hexagonal SrPd2Ag3 [P6/mmm], neutral vacancy on the Pd sublattice (V_Pd), Pd-rich by DFT-r2SCAN → defect formation enthalpy ΔH_f 0.9 eV
monoclinic BaRu3O9 [P21/m], neutral vacancy on the O sublattice (V_O), O-rich by DFT-r2SCAN → defect formation enthalpy ΔH_f 0.8 eV
trigonal MgBe2N2 [P-3m1], neutral vacancy on the N sublattice (V_N), N-rich by DFT-r2SCAN → defect formation enthalpy ΔH_f 6.6 eV
monoclinic Cu2GeS3, neutral vacancy on the Cu sublattice (V_Cu), Cu-rich by DFT-r2SCAN → defect formation enthalpy ΔH_f 0.5 eV
triclinic Hf7SiO16 [P1], neutral vacancy on the O sublattice (V_O), O-rich by DFT-r2SCAN → defect formation enthalpy ΔH_f 6.2 eV
half-Heusler TiPdSn, neutral vacancy on the Pd sublattice (V_Pd), Pd-rich by r2SCAN+rVV10 → defect formation enthalpy ΔH_f 2.7 eV
trigonal Mg3BiSb [P3m1], neutral vacancy on the Mg sublattice (V_Mg), Mg-rich by r2SCAN+rVV10 → defect formation enthalpy ΔH_f 1.2 eV
monoclinic Th3Pd2Ge4 [C2/m], neutral vacancy on the Th sublattice (V_Th), Th-rich by DFT-r2SCAN → defect formation enthalpy ΔH_f 3.9 eV